Computed values

* ordered Al0.5In0.25Ga0.25Te0.375Se0.625 [Pm]: LDA (remark: doubtful: it includes the strain energy of another functional's geometry) energy of mixing from In6Ga2Te3Se5 and Al6Ga2Te3Se5 in the Pm structure -9.411 meV/atom